DFT-PBEsol gives the (111) surface of Be3Mn (space group Pm-3m) (5.6 Å film) a workfunction of 5.16 eV. DFT-PBEsol predicts that a (010)-oriented VTaSe4 surface (space group Cmmm) (8.9 Å film) has a workfunction of 5.08 eV.